DFT-r2SCAN gives Zr2TiV2N5 (No. 160) (+0.75% strain applied along the [0001] axis) an average strain perpendicular to the loading direction of -0.272 %. DFT-HSE06 gives LiNbO3-type TiMgO3 (+0.75% strain applied along the [1-100] axis) an average strain perpendicular to the loading direction of -0.211 %. DFT-HSE06 gives SnPb5Se6 (No. 164) (+1% strain applied along the [0001] axis) an average strain perpendicular to the loading direction of -0.333 %. r2SCAN+D3(BJ) gives Ta2SiSeTe (No. 156) (-1% strain applied along the [1-100] axis) an average strain perpendicular to the loading direction of 0.246 %. DFT-r2SCAN gives CuTiSc2 (No. 123) (-0.5% strain applied along the [001] axis) an average strain perpendicular to the loading direction of 0.193 %. DFT-HSE06 gives Al5In2P5Sb2 (No. 160) (+1.5% strain applied along the [11-20] axis) an average strain perpendicular to the loading direction of -0.379 %. DFT-r2SCAN gives Sc3Sb2Te (No. 194) (-1% strain applied along the [1-100] axis) an average strain perpendicular to the loading direction of 0.285 %. r2SCAN+D3(BJ) gives Nb3Te2 (I4/mmm) (+0.75% uniaxial strain along [110]) an average strain perpendicular to the loading direction of -0.180 %. DFT-r2SCAN predicts that Sc3As2Se (No. 194) (+1.5% strain applied along the [0001] axis) has an average strain perpendicular to the loading direction of -0.383 %. DFT-r2SCAN predicts that Al4Co3Pt (No. 123) (-0.75% strain applied along the [110] axis) has an average strain perpendicular to the loading direction of 0.218 %. DFT-r2SCAN predicts that Mo5Ni4 (I4/mmm) (+2% uniaxial strain along [110]) has an average strain perpendicular to the loading direction of -0.793 %. DFT-r2SCAN predicts that SnPdSc (No. 189) (-2% strain applied along the [0001] axis) has an average strain perpendicular to the loading direction of 0.658 %. DFT-r2SCAN gives AgAlF6 (No. 148) (-3% strain applied along the [0001] axis) an average strain perpendicular to the loading direction of 1.451 %. DFT-PBEsol predicts that Ruddlesden-Popper TiSr2O4 (No. 139) (+1.5% strain applied along the [110] axis) has an average strain perpendicular to the loading direction of -0.361 %. DFT-r2SCAN gives MgAuPd2 (No. 131) (+1.5% strain applied along the [110] axis) an average strain perpendicular to the loading direction of -0.475 %. DFT-HSE06 predicts that Mg4ZnS5 (R3m) (+1.5% uniaxial strain along [11-20]) has an average strain perpendicular to the loading direction of -0.498 %. DFT-r2SCAN gives Bi3Cd4Cs (No. 123) (-1.2% strain applied along the [110] axis) an average strain perpendicular to the loading direction of 0.499 %. DFT-HSE06 gives Ga2In4P5As (No. 156) (+1.5% strain applied along the [1-100] axis) an average strain perpendicular to the loading direction of -0.387 %. r2SCAN+D3(BJ) predicts that NbW3Se6Te2 (P-6m2) (-1.6% uniaxial strain along [1-100]) has an average strain perpendicular to the loading direction of 0.576 %. DFT-HSE06 gives ordered Mg2Zn0.5Hg0.5As2 (No. 156) (-3% strain applied along the [0001] axis) an average strain perpendicular to the loading direction of 0.658 %. DFT-r2SCAN gives Cu8Pd (No. 139) (-1.2% strain applied along the [001] axis) an average strain perpendicular to the loading direction of 0.538 %. DFT-HSE06 gives ordered Mg0.5Cd0.5S0.5Se0.5 (No. 160) (+1.5% strain applied along the [0001] axis) an average strain perpendicular to the loading direction of -0.424 %. r2SCAN+D3(BJ) gives TeAs2 (P-3m1) (+1.5% uniaxial strain along [1-100]) an average strain perpendicular to the loading direction of -0.591 %. DFT-HSE06 predicts that BaZnO2 (P3121) (-1% uniaxial strain along [0001]) has an average strain perpendicular to the loading direction of 0.314 %.